{"formula": "low-density amorphous InGaZnO4 (4.75 g/cm³)", "case": "In atom (bonded to 5 O; 3.57 Å from the defect) at an O vacancy (charge 0; the missing O was bonded to 2 In and 1 Ga; nearest metals Ga at 1.6 Å, In at 1.8 Å, In at 2.4 Å, Ga at 3.4 Å and In at 3.6 Å)", "xc": "r²SCAN", "remark": "such values missed their lab check, which had only other elements; a learned potential made the glass", "quadrupole coupling C_Q of ¹¹⁵In [MHz]": 75, "field-gradient asymmetry η": 0.61}
{"formula": "clean (110) surface of molybdenum", "case": "reaction MoO2Cl2 → MoO2Cl* + Cl* at a full inhibitor layer of diethyl sulfide (bound by Et2S → C2H5S* + C2H5*; 2.6 per nm²), less one molecule per cell,, 1.54 nm² supercell, gas pressure 10 Pa", "xc": "transition-state theory on rev-vdW-DF2//r2SCAN+rVV10", "remark": "not checked against measurements; an upper limit; the reference layer relaxed to a lower form; with estimated vibrations", "log10 of the reaction probability per collision (400 °C)": 0.0}
{"formula": "gallium nitride", "case": "substitutional Li impurity at the Ga site, charge -1, spin 1/2, about C3v symmetry, nucleus: Li with 3 N at 1.96 Å, part of the defect, 2.45 Å from the atom with the most spin", "xc": "HSE", "isotropic ⁷Li hyperfine coupling a [MHz]": -6.51, "axial ⁷Li hyperfine coupling b (A∥ = a + 2b) [MHz]": 2.46, "quadrupole coupling eQVzz/h of ⁷Li [MHz]": -0.40, "field-gradient asymmetry η": 0.00, "net spin on the atom (in its Voronoi cell) [electrons]": 0.018, "net s spin on the atom (in its PAW sphere) [electrons]": -0.001}
{"formula": "amorphous SiO2 with 4.1 OH per nm²", "case": "reaction O-H* + SiHCl3 → O-SiHCl2* + HCl (first ligand exchange), 1.45 nm² cell", "xc": "rev-vdW-DF2//r2SCAN+rVV10", "remark": "not checked against measurements; one patch of a glass that a learned potential made", "adsorption energy before reaction (negative if bound) [eV]": -0.58, "reaction energy (from the separated reactants to the separated products) [eV]": -0.23, "reaction energy (from the separated reactants to the separated products, at the best site found) [eV]": -0.51, "reaction energy (from the separated reactants to the adsorbed products, before desorption) [eV]": -0.55, "desorption energy of the gaseous product [eV]": 0.32}
{"formula": "gas-phase dissociation GeMeBr2⁻ → GeMeBr⁻ + Br", "xc": "ωB97M-V//ωB97X-D3(BJ)", "remark": "not checked against measurements", "dissociation energy at 0 K [eV]": 3.87}
{"formula": "dissociative attachment process e + SnClBr2 → Cl + SnBr2⁻ in the gas phase", "xc": "ωB97M-V//ωB97X-D3(BJ)", "remark": "not checked against measurements", "thermochemical threshold energy at 0 K [eV]": 0.22}
{"formula": "bond scission of adsorbed Al(CH3)3F that gives Al(CH3)3* and F* on ruthenium (0001)", "xc": "optB88-vdW//rev-vdW-DF2", "remark": "this method puts whole depositions too far uphill; a bond is so stretched that an adsorbate may be little more than its pieces; a pose with a barely broken bond is lower", "reaction energy (each species adsorbed separately) [eV]": 1.41}
{"formula": "reaction Al(CH3CH(CH2)CH3)(Me-amd)* → Al(CH3CH(CH2)CH3)* + Me-amd* on Al-terminated RuAl(100)", "case": "Me-amd: N,N'-dimethylacetamidinate", "xc": "r2SCAN+rVV10//rev-vdW-DF2", "remark": "this method puts whole depositions too far uphill", "reaction energy (each species adsorbed separately) [eV]": 0.42}
{"formula": "θ-Al2O3", "sg": "C2/m", "case": "N on O's site, charge +2, spin 1/2, on the O site with 3 Al at a mean 1.83 Å, about C1 symmetry, nucleus: Al with 4 O at 1.72 to 1.85 Å, 2.7 Å from the atom with the most spin", "xc": "PBEsol on HSE06 geometries", "remark": "the isotropic part lacks core polarization", "isotropic ²⁷Al hyperfine coupling a [MHz]": -4.03, "axial ²⁷Al hyperfine coupling b (A∥ = a + 2b) [MHz]": 1.00}
{"formula": "chlorinated (-111) facet of m-HfO2 carrying 9.2 Cl per square nanometre", "case": "reaction Hf(NH3)2* + 4 Cl* → Hf vacancy + HfCl4(NH3)2(g) at a top Hf atom (originally bonded to 4 O and 3 Cl), 1.31 nm² supercell", "xc": "rev-vdW-DF2//r2SCAN+rVV10", "remark": "not checked against measurements; includes the strain of a crowded layer; may include a rearrangement of the surface", "desorption energy of the etch product [eV]": 1.59}
{"formula": "reaction Cu(cyclo[CCH2CH2CHCHCH2CH2CH])(hfac)* → Cu(hfac)* + cyclo[CCH2CH2CHCHCH2CH2CH]* on Al-terminated θ-CuAl2(001)", "case": "hfac: hexafluoroacetylacetonate", "xc": "harmonic transition-state theory on r2SCAN+rVV10//rev-vdW-DF2", "remark": "the same calculation in rev-vdW-DF2 missed its lab check on barriers; the surface itself rearranges; the saddle has no imaginary mode on a rigid slab", "log10 of the forward rate constant in s⁻¹ (200 °C)": -0.1, "log10 of the forward rate constant in s⁻¹ (300 °C)": 2.1, "log10 of the forward rate constant in s⁻¹ (400 °C)": 3.7}
{"formula": "a free-standing (001) film of 6 cation layers cut from tetragonal (P42/nmc) ZrO2", "case": "indexed on a 3.6 × 3.6 × 5.2 Å cell, with 1 HCl taken up on each face per 26 Å² cell", "xc": "one-shot HSE06 on r2SCAN+rVV10 orbitals and geometries", "remark": "not checked against measurements; the film left that phase as it relaxed, and what it became depends on the search; sensitive to the arrangement of H; the k-mesh can miss a band edge", "ionisation energy (mean of both faces) [eV]": 8.62, "electron affinity (mean of both faces) [eV]": 3.67, "calculated band gap (counting any surface states) [eV]": 4.95}
{"formula": "an isolated pair of neutral Sc and Zn atoms", "case": "lowest electronic state found, relative to the separate atoms", "xc": "scalar-relativistic MP2", "remark": "not checked against measurements", "interaction energy (1.1 Å apart) [eV]": 56.74, "interaction energy (1.2 Å apart) [eV]": 37.58, "interaction energy (1.3 Å apart) [eV]": 25.31, "interaction energy (1.4 Å apart) [eV]": 17.52, "interaction energy (1.5 Å apart) [eV]": 12.46, "interaction energy (1.6 Å apart) [eV]": 8.923}
{"formula": "gas-phase proton-transfer reaction AlCl3 + HI → AlCl2I + HCl", "xc": "transition-state theory with Eckart tunneling on r2SCAN-D4//ωB97X-D3(BJ)", "remark": "the same calculation in ωB97M-V missed its lab check on rates", "log10 of the rate constant in cm³ molecule⁻¹ s⁻¹ (100 °C, high-pressure limit)": -11.2, "log10 of the rate constant in cm³ molecule⁻¹ s⁻¹ (200 °C, high-pressure limit)": -11.4, "log10 of the rate constant in cm³ molecule⁻¹ s⁻¹ (300 °C, high-pressure limit)": -11.6, "log10 of the rate constant in cm³ molecule⁻¹ s⁻¹ (400 °C, high-pressure limit)": -11.7}
{"formula": "clean (110) surface of tungsten", "case": "reaction HfCp(NMe2)3 → C11H22HfN3* + H* (by C-H scission; HfCp(NMe2)3 = (cyclopentadienyl)tris(dimethylamido)hafnium) at a full inhibitor layer of ethanethiol (bound by EtSH → C2H5S* + ½ H2; 6.1 per nm²), surface cell area 1.48 nm²", "xc": "optB88-vdW//r2SCAN+rVV10", "remark": "not checked against measurements; a product has no bond to the surface, and might desorb", "reaction energy (from the separated reactants to the adsorbed products) [eV]": 0.57}
{"formula": "silicon", "case": "complex of an interstitial O atom and substitutional Al, global-minimum configuration found for each charge state", "xc": "r²SCAN", "relaxation volume (charge -1, Fermi level at the valence band top) [Å³]": 16.1, "relaxation volume (charge -1, Fermi level at the conduction band bottom) [Å³]": 18.9, "slope of the formation energy with tensile biaxial strain in the (001) plane (charge -1, Fermi level at the valence band top, minimum over orientations) [meV/%]": -124, "slope of the formation energy with tensile biaxial strain in the (001) plane (charge -1, Fermi level at the valence band top, maximum over orientations) [meV/%]": -122, "slope of the formation energy with tensile strain under uniaxial stress along [110] (charge -1, Fermi level at the valence band top, minimum over orientations) [meV/%]": -102, "slope of the formation energy with tensile strain under uniaxial stress along [110] (charge -1, Fermi level at the valence band top, maximum over orientations) [meV/%]": -13}
{"formula": "perovskite SrTiO3 with 1 V_Ti + 2 V_O per 8 f.u.", "case": "zero-stress geometry in P1, lowest-energy atomic arrangement found, axes chosen so that a_pc ≤ b_pc ≤ c_pc", "xc": "GGA-PBEsol", "remark": "not checked against measurements; omits the quantum motion that keeps real SrTiO3 non-polar; includes local shifts around the defects", "mean polar displacement of Ti along a [Å]": 0.040, "mean polar displacement of Ti along b [Å]": 0.065, "mean polar displacement of Ti along c [Å]": 0.038}
{"formula": "InGaZnO4 (R3m) with Nb on 11.1% of the In sites (1.4×10²¹ cm⁻³)", "case": "crystal with Ga and Zn in separate layers, periodic array of neutral dopants, at the undoped r2SCAN lattice, site symmetry m, no spin-orbit coupling", "xc": "HSE06 on r2SCAN geometries", "remark": "not checked against measurements; another form is close in energy, and other methods may prefer it", "calculated mean energy of the majority-spin Nb d level in the gap (above the valence band edge) [eV]": 2.53, "calculated bottom of the majority-spin Nb d level in the gap (above the valence band edge) [eV]": 2.51, "calculated top of the majority-spin Nb d level in the gap (above the valence band edge) [eV]": 2.55, "filling of the majority-spin Nb d level in the gap [%]": 100, "share on Nb of the majority-spin Nb d level in the gap [%]": 77}
{"formula": "the reaction 4/3 RhAl(s) + RhCp(CO)2(g) → 2/3 Al2O3(s) + 7/3 Rh(s) + 23/4 C(s) + 5/4 CH4(g)", "xc": "optB88-vdW//rev-vdW-DF2", "remark": "this method missed its lab check, putting depositions too far uphill", "electronic reaction energy [eV]": -7.91, "reaction free energy with each gas at 1 bar (200 °C) [eV]": -7.33, "reaction free energy with each gas at 1 bar (300 °C) [eV]": -7.21, "reaction free energy with each gas at 1 bar (400 °C) [eV]": -7.09}
{"formula": "NiAl", "sg": "Pm-3m", "case": "in hydrostatic tension", "xc": "RPBE", "remark": "past the first instability in r2SCAN", "hydrostatic tensile stress (at 10% mean linear strain) [GPa]": 22.6, "hydrostatic tensile stress (at 12% mean linear strain) [GPa]": 23.7, "hydrostatic tensile stress (at 14% mean linear strain) [GPa]": 24.3, "hydrostatic tensile stress (at 16% mean linear strain) [GPa]": 24.3, "hydrostatic tensile stress (at 18% mean linear strain) [GPa]": 23.8, "hydrostatic tensile stress (at 20% mean linear strain) [GPa]": 23.0}
{"formula": "Ir", "sg": "Fm-3m", "case": "Y on Ir's site at the top of the slip by 1/6[11-2] on (111)", "xc": "RPBE on r2SCAN geometries", "remark": "not checked against measurements", "segregation energy (on the site nearest the fault plane, negative if bound) [eV]": -0.437}
{"formula": "amorphous TiO2 surface with an OH density of 4.1 nm⁻²", "case": "full inhibitor layer of ethanol (bound by EtOH + OH* → C2H5O* + H2O), A = 1.46 nm², θ = 4.1 molecules nm⁻²", "xc": "r2SCAN+rVV10", "remark": "one patch of a glass that a learned potential made; sensitive to the site", "diameter of the widest opening once the most weakly held molecule is removed [Å]": 3.3, "fraction of the surface covered by the molecules' van der Waals spheres": 0.69, "diameter of the widest opening [Å]": 3.2, "mean height of the molecules' top atoms above the surface [Å]": 1.7}
{"formula": "copper", "sg": "#225", "case": "Ag impurity on the (100) surface, stepped (9 -1 1) surface without reconstruction, 11.4 Å terraces, step edges parallel to [011] and decorated with Ag adatoms 7.6 Å apart", "xc": "GGA-PBEsol", "remark": "converged only to about 0.04 eV", "change in the work function from the clean surface's [eV]": -0.16}
{"formula": "reaction RhCp(CO)2(g) + 5/2 O3(g) → Rh(s) + 3/4 CpH(g) + CO2(g) + 9/4 CO(g) + 5/2 O2(g) + 1/4 H2O(g)", "xc": "ωB97M-V with measured sublimation enthalpies", "remark": "this method missed its lab check", "reaction enthalpy at 298 K [eV]": -9.68}
{"formula": "gaseous MnO2⁺", "case": "triplet, cation of: manganese dioxide", "xc": "ωB97X-D3(BJ)", "remark": "a ground state's spin is unsure", "harmonic wavenumber (mode 1 of 3 in ascending order) [cm-1]": 341, "harmonic wavenumber (mode 2 of 3 in ascending order) [cm-1]": 1127, "harmonic wavenumber (mode 3 of 3 in ascending order) [cm-1]": 1173}
{"formula": "the second intermediate in the aqueous cleavage of the Hf-N bond of Hf(NH2)3-NHHf(NH2)3 (a cluster model of a nitrogen-rich nitride of Hf) by H3PO4", "case": "3 further explicit waters, etchant at 1 mol/L, a path on which the metal first binds the new group; at this point: with the bond whole and a new group other than water on the metal", "xc": "B3LYP-D4/C-PCM", "Hf-N distance (bond to the leaving group) [Å]": 2.272}
{"formula": "the reaction chain-C6* → CCCC* + C2* on Ni-terminated δ-Ni2Si(100) (axes b < a < c)", "case": "chain-C6: a chain of bare carbon atoms", "xc": "RPBE//rev-vdW-DF2", "remark": "not checked against measurements", "reaction energy (each species adsorbed separately) [eV]": 0.50}
{"formula": "oxygen vacancy in Ru(0001)/amorphous Al2O3/Ru(0001) capacitor stack", "case": "in amorphous Al2O3, 3.5 Å from the outermost electrode layer at interface 1, site with 3 Al nearest neighbours, areal density 10.5×10¹³ cm⁻²", "xc": "r²SCAN", "remark": "one site in one model; includes a wider rearrangement of the stack; not checked against measurements", "formation energy at the electrode's Fermi level (against O2 molecules) [eV]": 5.30, "scavenging energy to move this site's O into the electrode (negative if favourable) (between the electrode's inner atoms) [eV]": 6.24, "energy to move this site's O to the nearer interface (negative if favourable) [eV]": 2.18}
{"formula": "F-decorated O vacancy near the interface of amorphous HfO2 on amorphous InGa3Zn2O8", "case": "d_int = 6.3 Å (in a-InGa3Zn2O8, from interface #1)", "xc": "HSE", "remark": "one site in one model", "net spin moment (charge state +1) [μB]": 0.00, "length of the F atom's shortest bond, to Ga (charge state +1) [Å]": 1.911, "intrinsic atomic orbital (IAO) charge of the F atom (charge state +1) [e]": -0.47}
{"formula": "pristine (001) facet of C54-type TiSi2", "case": "C atom (in C5H5Co; bonded to H, 2 C and Co; one of 5 alike) of reacted CoCp(CO)2 (split into C5H5Co (on Si and Ti), CO (on Ti) and CO (on Si and Ti)), 0.64 nm⁻² coverage", "xc": "RPBE ΔSCF on r2SCAN+rVV10 geometries", "remark": "not checked against measurements; the thin slab distorts; the surface is metastable, as it has a lower form; other products may be lower", "core-level C 1s binding-energy shift (relative to C bonded to H, 2 C and Co in gaseous CoCp(CO)2, after adding the adsorbate-free surface's work function) [eV]": -2.65}
{"formula": "gaseous BO(OH)", "case": "name: hydroxooxoboron", "xc": "binary-encounter-Bethe (BEB) theory on Hartree-Fock orbitals with an ωB97M-V threshold", "remark": "not checked against measurements", "total electron-impact ionization cross section at 15 eV [Å²]": 0.221, "total electron-impact ionization cross section at 20 eV [Å²]": 0.928, "total electron-impact ionization cross section at 30 eV [Å²]": 2.34, "total electron-impact ionization cross section at 50 eV [Å²]": 3.78, "total electron-impact ionization cross section at 70 eV [Å²]": 4.31, "total electron-impact ionization cross section at 100 eV [Å²]": 4.47}
{"formula": "wurtzite AlN", "sg": "P63mc", "case": "Mg on Al's site next to O on N's site, in its lowest form at each charge", "xc": "HSEsol", "remark": "not checked against measurements", "relaxation volume (charge +1, Fermi level at the valence band top) [Å³]": 3.6, "relaxation volume (charge +1, Fermi level at the conduction band bottom) [Å³]": 10.5, "slope of the formation energy with tensile biaxial strain in the (001) plane (charge +1, Fermi level at the valence band top) [meV/%]": -44, "slope of the formation energy with tensile strain under uniaxial stress along [100] (charge +1, Fermi level at the valence band top, minimum over orientations) [meV/%]": -17, "slope of the formation energy with tensile strain under uniaxial stress along [100] (charge +1, Fermi level at the valence band top, maximum over orientations) [meV/%]": -12}